Simulation summary

Sr2MgGe2O7 [P-421m, #113] by PBE0 -> net magnetization 0.00 μB per atom
nickel by DFT-r2SCAN -> calculated density 9.26 g/cc, decomposition energy (negative if stable) 0 meV/atom, atomization energy per atom 4.65 eV/atom, DOS(EF) 1.18 per eV per atom; vs measured: density = 8906 kg/m³ (293 K), cohesive energy = 4.44 eV per atom (fcc)
barium chloroiodide [Pnma, #62] by r2SCAN+rVV10 -> shear modulus G 16 GPa, Young's modulus 41 GPa
Pd2Pb13Bi2 [I4/m, #87] by DFT-r2SCAN -> E_f -0.05 eV/atom